Simulation summary

crystal	space group	system	experimental value	method	remark	result
Ba₂ZrSnO₆	No. 123	-	-	PBEsol	-	cell parameter a 5.857 Å; cell parameter along the c axis 4.172 Å; mass per unit volume 6.735 g/cm3; ⟨d_NN⟩ 2.242 Å; distance from zirconium to the closest atom in its first coordination shell 2.079 Å; longest Zr bond length in the first coordination shell 2.086 Å
HMnSe₂	No. 63	-	-	PBEsol	-	DOS near E_F (about ±0.2 eV) 0.544 states/eV per atom; spin polarization near the Fermi level -29.66 %; largest single-site spin moment (m_max) 3.082 μ_B
SiC	No. 187	-	-	PBE	-	DOS near E_F (about ±0.2 eV) 0.283 states/eV per atom; mean carrier speed at the Fermi energy 10.78 10⁵ m/s
SrPbH₄	No. 129	-	-	vdW-DF-C09	without LO-TO splitting	maximum zone-center phonon frequency (no LO-TO splitting) 1201 1/cm
SnSi5	I-4m2	-	-	PBEsol	-	volume 22 Å^3/atom
CoIrNi2CuAl5	Pm	-	-	revTPSS	-	net spin moment 0.0 Bohr magnetons per atom
fcc Ir	Fm-3m	-	bulk modulus 370 GPa (fcc)	SCAN	-	bulk elastic modulus 406 GPa
HfO2	P42/nmc	+3% biaxial strain in the (001) plane	unstrained HfO2 (phase not stated): electronic permittivity 4 (from refractive index squared)	LDA	-	average electronic part of the relative permittivity 5.082
VOS	Pmn21	on the lattice of TaOS	-	PBEsol	doubtful	largest single-site spin moment (m_max) 1.078 μ_B
InGaAlP₃	No. 156	-2.25% uniaxial deformation along [11̄00]	-	RPBE	without LO-TO splitting	maximum zone-center phonon frequency (no LO-TO splitting) 424 1/cm
CrSBr	-	sheet, -2.4% uniaxial strain in its plane, at right angles to a shortest lattice vector	-	WC	-	electron affinity χ 5.3 eV
In₂TeSe	No. 187	+4.5% (0001) biaxial strain	-	rev-vdW-DF2	-	energy relative to the unstrained structure 23.40 meV atom⁻¹; mean in-plane stress (negative in compression) 2.336 GPa